amorphous InGaZnO4 of low density (5.53 g/cm³), O atom (bonded to 1 In, 1 Ga and 2 Zn; 3.78 Å from the defect) at an O vacancy holding two H (charge +2; as one H on metal and a hydroxyl; the missing O was bonded to 2 In and 1 Zn; nearest metals In at 2.1 Å, In at 2.1 Å, Zn at 2.6 Å, Zn at 3.6 Å and Zn at 3.6 Å) by r2SCAN meta-GGA (remark: not checked against measurements; a learned potential made the glass; without the cell's charged background, about 0.2 eV higher per unit of positive charge; with the core hole its sign may differ) -> initial-state O 1s core-level shift (CLS) from the mean O binding energy in the defect-free film 0.66 eV, O 1s binding energy shift in the initial-state approximation, relative to the same atom without the defect 0.39 eV